Task: estimate the PET-OMat-S (machine-learned potential) result for Mn3CoNi2 [#47] (remark: not the ground state).
Answer: energy of formation 0.0 eV per atom

Q: What does HSE06 give for LuNiAs [#194]?
A: The energy of formation is -1.2 eV per atom.

Q: What does LDA give for AgTl2AlF6 [#225] (remark: doubtful: it includes the strain energy of another functional's geometry)?
A: The energy of formation is -2.4 eV per atom.

Q: What does PBEsol give for BaZnGa [#12]?
A: The energy of formation is -0.3 eV per atom.

Task: estimate the optB88-vdW result for CaInAuAl [#36] (remark: doubtful: it includes the strain energy of another functional's geometry).
Answer: energy of formation -0.6 eV per atom

Task: estimate the PET-OMAD-S (machine-learned potential) result for AgGaTe2 [#115].
Answer: energy of formation -0.2 eV per atom
In experiments on AgGaTe2 (I-42d), the formation enthalpy is -140.2 kJ/mol.

Task: estimate the PET-OMat-S (machine-learned potential) result for Ca2Pd3 [#71].
Answer: energy of formation -0.7 eV per atom

Task: estimate the r2SCAN result for CdGa4Sb4Se [#160].
Answer: energy of formation -0.3 eV per atom